Computed values

r2SCAN predicts that TiVO3 (Pm-3m) (remark: not the ground state) has a lowest optical phonon at the zone centre (negative if imaginary) of -175.6 cm⁻¹.
PBEsol gives MgLaAu2Zn2 (C2/m) (remark: doubtful: it relaxed to a cell whose proportions differ from the given one's by over 8%) a lowest optical phonon at the zone centre (negative if imaginary) of 58.28 cm⁻¹.
SevenNet-0 (machine-learned potential) gives PtGe4 (P3121) a lowest optical phonon at the zone centre (negative if imaginary) of 53.34 cm⁻¹.
PBEsol gives InAl5NAs5 (Pmm2) a lowest optical phonon at the zone centre (negative if imaginary) of 51.47 cm⁻¹.